Computed values

| compound | space group | case | theory | remark | heat of formation [eV atom⁻¹] |
|---|---|---|---|---|---|
| rhombohedral TiSn2Se6 | R-3, rhombohedral | - | OFR2 | doubtful: it includes the strain energy of another functional's geometry | -0.61 |
| orthorhombic Fe8Rh3Pt2Ni3 | Amm2, orthorhombic | - | DFT (PBEsol) | - | -0.04 |
| tetragonal Li4MnTe4 | I-42m, tetragonal | - | DFT (PBEsol) | - | -0.55 |
| Co3Pd | P-6m2 | - | DFT (r2SCAN) | doubtful: it includes the strain energy of another functional's geometry | 0.07 |
| orthorhombic ordered Al0.5Ga0.5B2 | Fmm2, orthorhombic | - | hybrid DFT (HSE06) | doubtful: it includes the strain energy of another functional's geometry | 0.18 |
| trigonal W2RuNi2Si4 | P3m1, trigonal | - | hybrid DFT (HSE06) | - | -0.08 |
| monoclinic C4HAs5 | P2_1/c, monoclinic | - | PBEsol+D3(BJ) | doubtful: it includes the strain energy of another functional's geometry | 0.61 |
| monoclinic MoTlOCl4 | C2, monoclinic | - | mBEEF | doubtful: it includes the strain energy of another functional's geometry | -1.34 |
| TiZrCN | R3m | - | DFT (r2SCAN) | - | -1.51 |
| rhombohedral HgBe4SSe4 | R3m, rhombohedral | - | PET-OMat-S (machine-learned potential) | - | -0.63 |
| tetragonal KAuSe2 | P4/mbm, tetragonal | - | DFT (r2SCAN) | - | -0.71 |
| monoclinic HgScAlSe2Te2 | C2, monoclinic | - | MS0 | doubtful: it includes the strain energy of another functional's geometry | -0.78 |
| tetragonal IrMn2Al3 | P4/mmm, tetragonal | - | DFT (PBEsol) | - | -0.46 |
| trigonal ordered Hg0.75Zn0.25S0.5Se0.5 | P3m1, trigonal | - | DFT (r2SCAN) | - | -0.34 |
| rhombohedral Ge3Pb4C3 | R3m, rhombohedral | - | DFT (PBEsol) | - | 0.69 |
| orthorhombic Nb6AgHg3 | Amm2, orthorhombic | - | DFT (LDA) | doubtful: it includes the strain energy of another functional's geometry | 0.07 |
| hexagonal NiZn2Ga | P6_3/mmc, hexagonal | - | OFR2 | - | -0.23 |
| orthorhombic Sr3Cd2Sn2 | Immm, orthorhombic | - | AM05 | doubtful: it includes the strain energy of another functional's geometry | -0.54 |
| rhombohedral ordered ZnSn0.5Si0.5O3 | R3, rhombohedral | - | DFT (r2SCAN) | - | -2.02 |
| tetragonal YbFe2Ge2 | I4/mmm, tetragonal | FM state | DFT (PBEsol) | - | -0.44 |
| trigonal ordered ZnS0.125Se0.875 | P3m1, trigonal | - | DFT (r2SCAN) | - | -0.85 |
| monoclinic Ir4Rh2NiAl7 | C2/m, monoclinic | - | SOGGA | doubtful: it includes the strain energy of another functional's geometry | -0.92 |
| Y3FeSn | Pm-3m | - | DFT (r2SCAN) | - | -0.10 |
| Sr3GeO5 | P-43m | - | DFT (PBEsol) | - | -2.60 |
| orthorhombic ZrMoW | Imma, orthorhombic | - | PET-OMAD-S (machine-learned potential) | - | -0.13 |
| monoclinic AgNaZn3O4 | Cm, monoclinic | - | DFT (PBEsol) | - | -1.14 |
| tetragonal La3Ni2S6 | I4/mmm, tetragonal | - | DFT (PBEsol) | - | -1.54 |
| Ba4Nb2O9 | P63/m | - | DFT (PBEsol) | - | -2.96 |
| tetragonal CoMn | P4/mmm, tetragonal | - | hybrid DFT (HSE06) | doubtful | -0.09 |
| trigonal SrGe2Te3 | P-3m1, trigonal | - | rVV10+SOC | - | -0.59 |
| monoclinic RuCo2Pt4Ni | P2/m, monoclinic | - | vdW-DF2 | doubtful: it includes the strain energy of another functional's geometry | 0.15 |
| tetragonal LuMn2Sn2 | I4/mmm, tetragonal | - | DFT (LDA) | not the ground state; doubtful: it includes the strain energy of another functional's geometry | 0.01 |